Calculations on Te substituting for S (5-fold site) in CsLiMgS2 (C2/m) (1 in 12) with DFT-PBEsol yield a ΔE_sub of 1.47 eV.
Calculations on Sn_Y in YB6 (Pm-3m) (1 in 8) with r²SCAN+SOC yield a ΔE_sub of 5.04 eV.
Calculations on La_Sr in Pd2PtSrAs (C2/m) (1 in 6) with DFT-PBEsol yield a ΔE_sub of -1.01 eV.
Calculations on Lu_Sc (site 2 of 2) in Sc8GeAs5 (I-4) (1 in 16) with DFT-HSE06 yield a ΔE_sub of 0.17 eV.
With r²SCAN+SOC, we obtain for Zr substituting for Ti (site 4 of 4) in HfTi7N8 (C2/m) (1 in 21) (remark: doubtful: it includes the strain energy of another functional's geometry) a ΔE_sub of 0.41 eV.
Calculations on Al_Sn (site 6 of 8) in Sn8Cu3Au5 (P3m1) (1 in 24) with PET-MAD-S 1.6 (machine-learned potential) yield a ΔE_sub of -0.03 eV.
Calculations on Tl_Al (12-fold site) in Al8Mn4Sc (C2/m) (1 in 16) with optB86b-vdW (remark: doubtful: it includes the strain energy of another functional's geometry) yield a ΔE_sub of 2.30 eV.
Calculations on Cd_Sb (site 3 of 3) in Mo2Sb3 (C2/m) (1 in 18) with DFT-PBEsol yield a ΔE_sub of 0.99 eV.
Calculations on B_C (site 1 of 3) in Ti5ZrC6 (P-3m1) (1 in 24) with DFT-PBEsol yield a ΔE_sub of 1.17 eV.
Calculations on Se_S in braggite Pt3PdS4 (1 in 16) with MACE-MPA-0 (machine-learned potential) yield a ΔE_sub of 0.21 eV.
With DFT-r2SCAN, we obtain for Mn_Nb in L21 AlRu2Nb (1 in 8) a ΔE_sub of 0.99 eV.
With DFT-r2SCAN, we obtain for As_Te in NbAu3Te4 (P-43m) (1 in 16) (remark: doubtful) a ΔE_sub of 0.67 eV.
With DFT-r2SCAN, we obtain for Bi_Te in CdAg2SiSe2Te2 (Fmm2) (1 in 8) a ΔE_sub of 1.35 eV.
Calculations on In_Mg in Au2Sc3Mg (Pmc21) (1 in 4) with DFT-PBEsol yield a ΔE_sub of -0.21 eV.
With r²SCAN+D3(BJ), we obtain for Se_Te (site 1 of 2) in W3S4Te2 (Cm) (1 in 6) a ΔE_sub of -0.95 eV.
Calculations on Cd_Ga in AlGa2In3Sb6 (P-4m2) (1 in 4) with r²SCAN+SOC (remark: doubtful: it includes the strain energy of another functional's geometry) yield a ΔE_sub of 0.54 eV.
Calculations on Fe_Mo (site 1 of 2) in Ir2Mo5Nb (P-4m2) (1 in 20) with r²SCAN+rVV10 (remark: doubtful: it includes the strain energy of another functional's geometry) yield a ΔE_sub of 0.35 eV.
With r²SCAN+rVV10, we obtain for Cl_S (site 1 of 4) in CrCsP2S7 (C2) (1 in 28) a ΔE_sub of 0.44 eV.
Calculations on Hf substituting for W in scheelite-type BaWO4 (I41/a) (1 in 4) with DFT-PBEsol yield a ΔE_sub of 2.94 eV.
With MS-PBEl, we obtain for In_Ta in Re3TaS4Te4 (R3m) (1 in 4) (remark: doubtful: it includes the strain energy of another functional's geometry) a ΔE_sub of 2.17 eV.
With HSE06+D3(BJ), we obtain for Br_S (site 2 of 3) in PdTa2S6 (C2/m) (1 in 18) a ΔE_sub of 0.53 eV.
Calculations on Be_Si in akimotoite (MgSiO3) (1 in 14) with MACE-MPA-0 (machine-learned potential) yield a ΔE_sub of 3.38 eV.
Calculations on Pb substituting for In (site 1 of 2) in Ca2In3 (Fdd2) (1 in 18) with DFT-PBEsol yield a ΔE_sub of -0.02 eV.
Calculations on Li_Ga (site 3 of 3) in AlGa4Au3Y2 (C222) (1 in 12) with DFT-PBEsol yield a ΔE_sub of 0.72 eV.